Cs4K4TeSe3 (space group I4mm) / evGW0@r2SCAN / calculated band gap: 3.31 eV